Computed values

| Crystal | Space group | System | Functional | Result | experimental value |
|---|---|---|---|---|---|
| Mg2TiO4 | P-3m1 | +4.5% shear strain between [1-100] and [0001] | r²SCAN+D3(BJ)-ATM | lowest optical phonon at the zone centre (negative if imaginary) 94.66 cm⁻¹; mean electronic relative permittivity 3.297; long-wavelength refractive index (mean over directions) 1.816 | unstrained Mg2TiO4 (cubic, Fd-3m): refractive index = 1.959 (at 589 nm) |
| Y6P3TeS2 | C2/m | - | PET-OMAD-S (machine-learned potential) | lowest optical phonon at the zone centre (negative if imaginary) 96.89 cm⁻¹ | - |
| Rb4HClBr2 | P2/m | -3% strain applied along the [001] axis | r2SCAN | lowest optical phonon at the zone centre (negative if imaginary) 33.08 cm⁻¹ | - |
| CuCdGaS3 | Cm | -3% biaxial strain parallel to (001) | PET-OMAD-S (machine-learned potential) | lowest optical phonon at the zone centre (negative if imaginary) 53.71 cm⁻¹ | - |
| Rb2LiGaF6 | Fm-3m | - | r2SCAN | lowest optical phonon at the zone centre (negative if imaginary) 111.2 cm⁻¹; mean electronic relative permittivity 2.186; long-wavelength refractive index (mean over directions) 1.478; birefringence (extraordinary less ordinary index) 0.000 | - |
| γ-InSe | R3m | -2% uniaxial strain along [1-100] | HSE06+D3 | lowest optical phonon at the zone centre (negative if imaginary) 39.72 cm⁻¹ | - |
| BiTeF | P6_3mc | - | r2SCAN | lowest optical phonon at the zone centre (negative if imaginary) 10.21 cm⁻¹; mean electronic relative permittivity 8.083; long-wavelength refractive index (mean over directions) 2.843 | - |
| SO2 | P212121 | +3% shear strain between [001] and [010] | HSE06+D3 | lowest optical phonon at the zone centre (negative if imaginary) 47.45 cm⁻¹ | - |